Calculated properties

Compound; Space group; System; Functional; MLFF-predicted migration energy E_m of Cu_i along the easiest route [eV]
Dy2Pt2O7; Fd-3m; ion: Cu, by: interstitial, directions: 1; a learned potential (on structures that it relaxed and DFT didn't); 2.22
monoclinic CrN3Pr; C2/c, No. 15; ion: Cu, by: interstitial, directions: 1; a learned potential (on structures that it relaxed and DFT didn't); 0.35
monoclinic O33Ta9Y7; Cm, No. 8; ion: Cu, by: interstitial, directions: 1; a learned potential (on structures that it relaxed and DFT didn't); 2.49